V5RhGa2 (P-4m2) | SOGGA | density of states within about 0.2 eV of the Fermi level 0.663 states/eV per atom
triclinic CuAgZnSiSTe3 (#1), (001) biaxial strain, ε = +0.8% | MACE-MPA-0 (machine-learned potential) (remark: without LO-TO splitting) | top optical phonon 379 cm-1